Simulation summary

crystal & symmetry & case & theory & maximum minus minimum axial CTE (300–1200 K, uMLIP MD) [×10⁻⁶ K⁻¹] \\
\hline
Hf4Pd & I4/mmm & temperature: 1200 & PET-MAD & 3.1 \\